formula	space group	system	theory	remark	result	observed
tetragonal Pt2AuHg3	P4/mmm, tetragonal	at 3 gigapascals	HISS	-	lowest zone-centre optic mode frequency (negative when imaginary) 38.34 cm^-1	-
tetragonal AlAs	P42/mnm, tetragonal	-3.6% strain along [110], no Poisson relaxation	M11	-	computed direct band gap 6.180 eV	unstrained AlAs (F-43m): smallest direct gap = 3.02 eV (298 K, at zone centre)
trigonal La3As2Sb	P-3m1, trigonal	-	optB88-vdW	-	lowest zone-centre optic mode frequency (negative when imaginary) 76.79 cm^-1	-
ScZr3O	Pm-3m	-	HSE	-	atomic volume 18.8 Å³ per atom	-
hexagonal ZrAuZn4	P6/mmm, hexagonal	(11-20) plane strained biaxially by +1.6%	r²SCAN	without LO-TO splitting	top zone-centre optical mode 222 cm^-1	-
trigonal MgLaAuP2	P3m1, trigonal	-	PET-OMAD-S (machine-learned potential)	-	B0 81 GPa	-
4H-Ag	P63/mmc, hexagonal	+1.2% strain applied along the [11-20] axis	r²SCAN	-	mean transverse strain ε_trans -0.399 %	-
V3W5	Im-3m	+1.5% biaxial strain in the (110) plane	HSE	-	D(E) averaged from about 0.2 eV below to about 0.2 eV above EF 0.517 states/eV per atom; strain energy Es 5.629 meV atom⁻¹; direction-averaged in-plane stress σip (positive for tension) 3.968 GPa	-
monoclinic ZrTi2SnS8	P2/m, monoclinic	(001) plane strained biaxially by -0.75%	rVV10	without LO-TO splitting	top zone-centre optical mode 358 cm^-1	-
tetragonal CsKNa2Te2	P4mm, tetragonal	-	MS0	-	heat of formation -1.11 eV/atom	-
trigonal Rb3ClBr2	P-3m1, trigonal	-	HSE	-	computed direct band gap 5.482 eV	-
YZrIn2	Fm-3m	-	r2SCAN+D3(BJ)-ATM	-	atomic volume 23.9 Å³ per atom	-
BaAg2O2	I41/amd	-	r²SCAN	-	lowest zone-centre optic mode frequency (negative when imaginary) 33.71 cm^-1; Tr(κL)/3 at 300 K 1.458 W/(m·K); lattice thermal conductivity perpendicular to the c axis at 300 K 1.464 W/(m·K); c-axis component of the lattice thermal conductivity tensor at 300 K 1.445 W/(m·K); mean phonon thermal conductivity κph at 300 K, excluding phonon-isotope scattering 1.460 W/(m·K)	-
monoclinic Mg2Hf2GeO8	C2, monoclinic	-	r2SCAN+D3(BJ)-ATM	doubtful	electron effective mass 0.84 mₑ	-
tetragonal Y3Ru2Ga	P4/mmm, tetragonal	-	r²SCAN	-	D(E) averaged from about 0.2 eV below to about 0.2 eV above EF 0.483 states/eV per atom; direction-averaged Drude plasma frequency 5.282 eV; ωp (basal plane) 5.741 eV; intraband plasma energy for polarisation parallel to the c axis 4.217 eV; direction-averaged resistivity scaling figure of merit (ρ0λ) 11.91 10⁻¹⁶ Ω m²; in-plane ρ0 × λ (⊥ c) 10.06 10⁻¹⁶ Ω m²	-
orthorhombic MnIr2	Cmmm, orthorhombic	+1.2% strain applied along the [010] axis	LDA (VWN)	-	net spin moment 0.77 μB per atom	-
tetragonal LaMnCoGe2	I-4m2, tetragonal	-	r²SCAN	doubtful	D(E) averaged from about 0.4 eV below to about 0.4 eV above EF 0.454 states/eV per atom; spin polarization around the Fermi energy -2.49 %; frequency of the highest optical mode at Γ in the computed cell 268.9 cm^-1; max. atomic spin moment ms 3.649 μB; mixing energy relative to LaMn2Ge2 and LaCo2Ge2 in the I4/mmm structure -16.05 meV atom⁻¹	-
orthorhombic InAl3N4	Amm2, orthorhombic	-0.8% strain applied along the [100] axis	r²SCAN	-	maximum first-shell bond length around aluminum 1.977 Å; mean transverse strain ε_trans 0.200 %	-
LaYPd2	P4/mmm	-	r²SCAN	-	heat of formation -0.84 eV/atom	-
NiRu	P4/mmm	on the lattice of NiPt	r²SCAN	doubtful	D(E) averaged from about 0.2 eV below to about 0.2 eV above EF 0.748 states/eV per atom; max. atomic spin moment ms 1.757 μB	-
tetragonal RhCu	P4mm, tetragonal	-	HSE12	-	computed energy gap 0.00 eV	-
Ba2TaSnO6	P4/mmm	+1.5% uniaxial strain along [110]	r²SCAN	-	D(E) averaged from about 0.2 eV below to about 0.2 eV above EF 0.096 states/eV per atom; strain energy Es 2.217 meV atom⁻¹; tension-positive uniaxial stress 3.264 GPa	-
hexagonal ZrTiAs2	P-6m2, hexagonal	-	GGA-PBEsol	-	B0 130 GPa	-
cubic Ca2TiGeO6	Fm-3m, cubic	-	HSE	doubtful: it includes the strain energy of another functional's geometry	heat of formation -2.82 eV/atom	-